Simulation summary

Calculations on fluorine substituting for oxygen (site 2 of 3) in Sr₂TiPbO₆ (P2₁/c) (1/24 substitution) with GGA-PBEsol yield a substitution energy of -1.11 eV. Calculations on tin substituting for platinum in A15 Mo₃Pt (Pm3̄n) (1/8 substitution) with r²SCAN yield a lattice constant a of 5.004 Å, a mean distance from the doped site to its 12 nearest neighbours of 2.830 Å and a change in volume per atom of 0.825 %.